Computed values

We ran PW91 on InGa2Al3As5P in Cm (remark: doubtful: it includes the strain energy of another functional's geometry) and found that its ΔH_f is -0.42 eV/atom. When Sn2PbGe8Si3 in #8 is calculated with r2SCAN (remark: doubtful: it includes the strain energy of another functional's geometry), the ΔH_f is 0.12 eV/atom. We ran PBE on Pt2CoNiCu4Al8 in #42 and found that its ΔH_f is -0.50 eV/atom. When a 2D form of Ge3SSeTe in #156 (1 layer) is calculated with r2SCAN+rVV10 (remark: doubtful: it includes the strain energy of another functional's geometry), the ΔH_f is -0.04 eV/atom. We ran MACE-MPA-0 (machine-learned potential) on B20 RhSn and found that its ΔH_f is -0.48 eV/atom. We ran LDA on a 2D form of ordered In0.5Ga0.5S in #160 (1 layer) (remark: doubtful: it includes the strain energy of another functional's geometry) and found that its ΔH_f is -0.63 eV/atom. When PtNiGeSi in #31 is calculated with PBE (remark: doubtful: it includes the strain energy of another functional's geometry), the ΔH_f is -0.43 eV/atom. When Pt2Pd3 in Immm is calculated with SevenNet-l3i5 (machine-learned potential), the ΔH_f is -0.04 eV/atom. We ran PW91 on wurtzite SnC (remark: doubtful: it includes the strain energy of another functional's geometry) and found that its ΔH_f is 0.84 eV/atom. We ran PBEsol on In3PSb2 in #44 and found that its ΔH_f is -0.09 eV/atom. We ran MACE-MPA-0 (machine-learned potential) on pyrochlore La2Hf2O7 in Fd-3m and found that its ΔH_f is -3.77 eV/atom. We ran PET-OMAD-S (machine-learned potential) on Cs6Y2ScAs3Se3 in P-62m and found that its ΔH_f is -0.66 eV/atom.